Computed values

According to PBEsol, TaNbRe2 (#12) has a mass per unit volume of 16.91 g/cm³, an average nearest-neighbor distance of 2.728 Å, a unit-cell edge length a of 5.504 Å, a b of 8.894 Å, a c-axis length of 2.760 Å and a β (conventional cell) of 110.0 deg.